Computed values

* gaseous H2SO4⁺, doublet, cation of: sulfuric acid: ωB97X-D3(BJ) zero-point energy 1.004 eV, lowest harmonic frequency 187 cm^-1, maximum harmonic vibrational wavenumber 3672 cm^-1
* W(C<sub>6</sub>H<sub>6</sub>)<sub>2</sub> on tetragonal WSi<sub>2</sub>(112) with Si termination: RPBE//rev-vdW-DF2 (remark: the same calculation in rev-vdW-DF2 missed its lab check) surface binding energy of the adsorbate, E<sub>b</sub> (negative if bound) 0.06 eV, ΔE<sub>f</sub> (vs. W(s), CH<sub>4</sub>(g), H<sub>2</sub>(g)) 16.96 eV
* AlN [P63mc], In on Al's site at the threading mixed (a+c) dislocation, Burgers vector 1/3⟨11-23⟩, line along [0001], glide plane (1-100), lowest core structure found, one defect per 10.0 Å of line: r2SCAN meta-GGA nearest-neighbour distance of In in the bulk, charge state 0 2.09 Å, Löwdin charge of In in the bulk, charge state 0 0.98 e, relaxation volume Ω<sub>rel</sub> in the bulk for charge state 0 8.9 Å3
* the gas-phase ion-pair formation e⁻ + Rh(C5Me5)(C2H4) → Rh(C5Me5)⁻ + C2H4⁺ + e⁻: B2GP-PLYP-D3(BJ)//ωB97X-D3(BJ) (remark: not checked against measurements) thermochemical threshold at 0 K 12.13 eV
* O interstitial in amorphous In-Ga-Zn-O (In:Ga:Zn = 4:1:1), at a site where it rests at charge 0 as a peroxide ion, with O bonded to Zn at 2.01 Å, In at 2.21 Å, In at 2.65 Å, and O bonded to In at 2.20 Å, In at 2.26 Å: DD-PBE0 (remark: a learned potential made the glass; not checked against measurements, and a related check on crystals missed; one site in one model; includes a lasting rearrangement of the glass) (2−/0) defect level below the bottom of the conduction band 0.62 eV, (2−/0) defect level above the top of the valence band 2.43 eV
* hexagonal La2O3 [P-3m1], vacancy of La, charge 0, spin 1/2, about C1 symmetry, nucleus: La with 7 O at 2.28 to 2.79 Å, 2.63 Å from the atom with the most spin: HSE06 hybrid DFT (remark: a lower, rearranged state exists; the state is in doubt; the isotropic part lacks core polarization) smallest-magnitude principal value of the HFC tensor A(¹³⁹La) -8.08 MHz, lanthanum-139 principal hyperfine constant A<sub>2</sub> (second largest in magnitude) -9.63 MHz, ¹³⁹La A-tensor principal component (largest in magnitude) -9.86 MHz
* NiSi(010) (clean surface, Pnma indexing, b = shortest axis), surface Si atom (bonded to H, 4 Ni and Si; 0.1 Å above the adsorbate-free surface's top heavy atom) beside reacted HF (split into F (on Si) and H (on Si)), coverage 0.89 per nm²: r2SCAN on r2SCAN+rVV10 geometries (remark: the thin slab distorts; the surface is metastable, as it has a lower form; other products may be lower) ground-state QTAIM charge of Si 0.87 e, Si Bader charge (core-hole state, incl. hole charge) -0.07 e
* reaction Ni(CH2CHCH2)(Cp)* → Ni(CH2CHCH)(Cp)* + H* on Si-terminated NiSi2(111): rev-vdW-DF2 C-H bond length in the transition state (breaking bond) 1.64 Å, absolute value of the transition-state imaginary frequency, frozen slab 764 cm^-1, net charge on the adsorbate at the saddle point (Bader partitioning) -1.02 e, change in forward activation energy on including zero-point energy -0.17 eV
* technetium–osmium neutral-atom pair in isolation, lowest electronic state found, relative to the separate atoms: scalar-relativistic MP2 (remark: not checked against measurements) pair interaction energy at an interatomic distance of 0.35 Å 10875.1 eV, pair interaction energy at an interatomic distance of 0.4 Å 7453.0 eV
* wurtzite-type AlN with magnesium substituted on 4.17% and vanadium on 2.08% of the cation sites, stress-free, one quasi-random Al45Mg2VN48 cell, uniform polarization reversal through the layered hexagonal structure: r2SCAN+rVV10 V‡ per cation site 19.80 Å3, c/a at the transition state 1.310, theoretical electronic band gap (at the transition state) 0.80 eV
* gas-phase reaction SiH3(OSiMe3) → SiH2 + SiMe3(OH): CCSD(T)//PBE0-D3(BJ) (remark: not checked against measurements) enthalpy change of the reaction at 298 K 331.1 kJ/mol
* (101) surface of α-cristobalite SiO<sub>2</sub> with a single-silanol density of 4.9 nm⁻², etch step (*O)3SnF + HF(g) → (*O)2SnF2···*OH (HF adding across the Sn-O back bond; Sn in place of the reacting Si atom), 1.63 nm² cell: rev-vdW-DF2//r2SCAN+rVV10 (remark: r2SCAN+rVV10 missed its lab check on barriers; a lower adsorbed state, with the proton already passed, may exist) activation energy from the adsorbed state 0.28 eV
* corundum (aluminum oxide), Cl<sub>O</sub>–V<sub>O</sub> pair, charge +1: r2SCAN meta-GGA Bader partial charge q on one aluminum atom lying 1.3 Å from the defect center 1.18 e, Bader partial charge q on one oxygen atom lying 2.2 Å from the defect center -1.69 e, Bader partial charge q on one oxygen atom lying 2.3 Å from the defect center -1.69 e, Bader partial charge q on one oxygen atom lying 2.4 Å from the defect center -1.67 e, 3-atom average of the Al net atomic charge (Bader) at 2.5 Å from the defect center 2.47 e, Bader partial charge q on one aluminum atom lying 3.0 Å from the defect center 2.39 e
* loss of one F atom from adsorbed BH<sub>2</sub>F to the Mo(110) surface, leaving BH<sub>2</sub>* and F*: rev-vdW-DF2 (remark: this method missed its lab check) activation energy from the adsorbed reactant 0.60 eV, E<sub>TS</sub> − E(gas-phase reactant) -1.45 eV
* bare TiN(111), ending in Ti, removal of one surface atom as Ti(g), 0.93 nm² cell: RPBE//r2SCAN+rVV10 (remark: not checked against measurements; an upper bound; its electronic state is in doubt) lowest removal energy found among the sites, with any ligands supplied by the surface 6.37 eV
* reaction Al(acac)(CH3)2* → Al(CH3)2* + acac* on Al-terminated θ-CuAl2(001), acac: acetylacetonate: RPBE//rev-vdW-DF2 activation energy from the adsorbed reactant 0.96 eV, E<sub>TS</sub> − E(gas-phase reactant) 0.72 eV
* 4H-SiC (P63mc) with Bi on 2.78% of the C sites (1.3×10²¹ cm⁻³), periodic array of neutral dopants, site beside 4 Si (hexagonal), at the undoped r2SCAN lattice, site symmetry 3m, no spin-orbit coupling: TASK on r2SCAN geometries (remark: not checked against measurements; another form is close in energy, and other methods may prefer it; the valence band edge is ill-defined) theoretical mean energy of the second-lowest majority-spin impurity band in the gap (above the valence band edge) 0.69 eV, theoretical bottom of the second-lowest majority-spin impurity band in the gap (above the valence band edge) 0.30 eV, theoretical top of the second-lowest majority-spin impurity band in the gap (above the valence band edge) 0.990 eV, filling of the second-lowest majority-spin impurity band in the gap 100 %, share on Bi of the second-lowest majority-spin impurity band in the gap 31 %, contribution from atoms neighbouring the Bi impurity to the second-lowest-lying majority-spin defect band in the gap 14 %
* Mo on W's site in amorphous W4N, mean over sites: r2SCAN meta-GGA (remark: a learned potential made the glass) Mo Bader charge 0.28 e, volume assigned to molybdenum by Bader partitioning of the charge density 15.1 Å3, on-site magnetic moment of Mo 0.0 μ_B, nearest-neighbour distance from Mo 2.37 Å
* gaseous InHMe, name: hydrido(methyl)indium: ωB97M-V//ωB97X-D3(BJ) (remark: not checked against measurements) vertical ionisation energy (VIE) 7.18 eV, first adiabatic ionization energy 6.21 eV, vertical first electron affinity 0.81 eV, AEA 1.26 eV, first VDE of the corresponding monoanion 1.54 eV
* amorphous InGaZnO<sub>4</sub> (a-InGaZnO<sub>4</sub>), O atom (neighbours Ga at 1.80 Å (which has 4 O), Zn at 1.87 Å (4 O), In at 2.20 Å (6 O); 3.53 Å from the defect) at an O vacancy (charge 0; the missing O was bonded to 1 Ga and 2 Zn; nearest metals Zn at 1.8 Å, Zn at 2.4 Å, Ga at 3.5 Å, Zn at 3.6 Å and Zn at 3.6 Å): r2SCAN meta-GGA (remark: such values missed their lab check; a learned potential made the glass; it may ionize in a larger cell; includes a lasting rearrangement of the glass) ¹⁷O NMR quadrupolar coupling parameter C_Q 4.17 MHz, quadrupolar asymmetry parameter η<sub>Q</sub> 0.82
* cyclo[C(CH3)CH2CH2CH2CH] adsorbed on Sc/Si-terminated ScSi(010) (axes c < a < b): detailed balance with unit sticking on rev-vdW-DF2 (remark: this method missed its lab check on binding energies; the program warned about an electronic state) base-10 logarithm of the desorption rate constant in s⁻¹ at 200 °C 8.1, base-10 logarithm of the desorption rate constant in s⁻¹ at 300 °C 9.6, base-10 logarithm of the desorption rate constant in s⁻¹ at 400 °C 10.6
* c-silicon, Ga<sub>Si</sub>–Ga<sub>Si</sub> pair, charge -1, spin 1/2, about D3d symmetry, nucleus: Si with 4 Si at 2.35 to 2.36 Å, 5.87 Å from the atom with the most spin, mean of 6 alike: PBEsol on HSE06 geometries (remark: the isotropic part lacks core polarization) ²⁹Si isotropic hyperfine coupling constant -7.51 MHz, axial component b of the ²⁹Si hyperfine tensor (A∥ = a + 2b) -1.63 MHz
* non-crystalline Hf<sub>2</sub>Si<sub>2</sub>O<sub>5</sub>N<sub>2</sub>, reaction Si-N + H2O → Si-OH + H-N of one molecule with one Si-N bond, at one 1.69 Å bond picked for a low transition state, with the attacked Si bonded to 3 O and 1 N, and the leaving N to 1 Si and 3 Hf at angles of 95°, 97° and 138° to the bond: PBE0-D3(BJ) on r2SCAN+rVV10 geometries (remark: the same calculation in r2SCAN+rVV10 missed its lab check on reaction energies; a learned potential made the glass; other bonds change too; the search is unsure in glasses with a metal; the attacked bond doesn't fully break) energy of the product minus that of the free molecule plus the empty glass -0.57 eV
* polar orthorhombic (Pca21) ZrO2 with Sc on 6.25% of the cation sites and compensating vacancies on 1.56% of the O sites, (111) film at +1% biaxial strain, one quasi-random Zr30Sc2O63 cell, uniform polarization reversal with oxygen crossing the cation planes, through Pbcm: r2SCAN+rVV10 (remark: this method missed its lab check; real films switch at far lower fields) E<sub>c</sub> (intrinsic, max. path slope, forward) 15.2 MV/cm, intrinsic E<sub>c</sub> from the steepest slope of the path (backward) 15.1 MV/cm
* bare Cu(111), reaction SiH2(NEt2)2 → SiH(NEt2)2* + H* (SiH2(NEt2)2 = bis(diethylamino)silane), 1.48 nm² cell, gas at 10 Pa: transition-state theory on r2SCAN+rVV10 (remark: this method missed its lab check on sticking probabilities) Arrhenius E<sub>a</sub> of the reaction from the adsorbed state at 250 °C 0.04 eV, log₁₀ of the Arrhenius prefactor for the surface reaction starting from the adsorbed state, in s⁻¹, at 250 °C 13.4, log10[k(250 °C)/s⁻¹] for the adsorbed precursor state reacting 13.0, log10 of the rate constant of the reverse reaction in s⁻¹ at 250 °C 9.4, log10 of the fraction of impinging molecules that react at 250 °C 0.0
* gaseous WH2F3⁻, singlet, anion of: trifluorodihydridotungsten: ωB97X-D3(BJ) (remark: a ground state's spin is unsure) W(center)–H(ligand) distance 1.718 Å, minimum W–F distance between central atom and ligand 1.878 Å, maximum centre-to-ligand W–F distance 1.986 Å, minimum bond angle θ(F–W–F) 88 degrees, widest angle at tungsten between two W–F bonds 176 degrees, smallest angle subtended at tungsten by its fluorine and hydrogen neighbours 91 degrees
* the gas-phase dissociation Si(NEtMe)(OMe)2⁺ → Si(OMe)2 + NEtMe⁺ (rearranged): ωB97M-V//ωB97X-D3(BJ) (remark: not checked against measurements) dissociation energy D_0 1.48 eV
* freestanding ZrO<sub>2</sub> membrane with (010) faces and 6 cation layers, derived from the polar oIII polymorph (Pca2_1), polar axis c, at +1.5% biaxial strain, bare: r2SCAN+rVV10 (remark: not checked against measurements; it may have no barrier to the lower form; only metastable) mean cation q<sub>Bader</sub> (cation layer 1 from the surface, two-face average) 2.58 e, mean cation q<sub>Bader</sub> (cation layer 2 from the surface, two-face average) 2.67 e, mean cation q<sub>Bader</sub> (cation layer 3 from the surface, two-face average) 2.68 e
* monoclinic boron carbide (B<sub>4</sub>C) [Cm, #8], Cu<sub>i</sub>: DD-RSH-CAM distance between Cu and its nearest neighbor B in the +1 charge state 1.98 Å, distance between Cu and its nearest neighbor B in the -1 charge state 1.94 Å
* TiSi2 [Cmcm], 0.2 at.% excess Si: RPBE + transition-state theory with r2SCAN vibrations (remark: the same calculation in r2SCAN missed its lab check on diffusion in compounds; leaves out a mechanism that could be faster; a lower path may exist) activation energy for net-transport (non-tracer) diffusion of whole formula units along the c axis at 300 °C 3.39 eV, log10 of the mass-transport (not tracer) diffusion coefficient of whole formula units in cm²/s at 100 °C along the c axis -45.8, log10 of the mass-transport (not tracer) diffusion coefficient of whole formula units in cm²/s at 300 °C along the c axis -29.8, log10 of the mass-transport (not tracer) diffusion coefficient of whole formula units in cm²/s at 400 °C along the c axis -25.4
* h-boron nitride [P6<sub>3</sub>/mmc, #194], Br<sub>N</sub>: DD-RSH-CAM distance between Br and its nearest neighbor B in the -2 charge state 1.97 Å, distance of the Br atom from the lattice site, charge -2 1.86 Å
* amorphous In-Ga-Zn-O (In:Ga:Zn = 1:3:6), O atom (bonded to 4 Zn; 3.12 Å from the defect) at an O vacancy (charge 0; the missing O was bonded to 1 Ga and 3 Zn; nearest metals Zn at 1.4 Å, Zn at 1.6 Å, Zn at 2.0 Å, Ga at 2.5 Å and Zn at 2.9 Å): r2SCAN meta-GGA (remark: such values missed their lab check; a learned potential made the glass) ¹⁷O NMR quadrupolar coupling parameter C_Q 1.53 MHz, quadrupolar asymmetry parameter η<sub>Q</sub> 0.87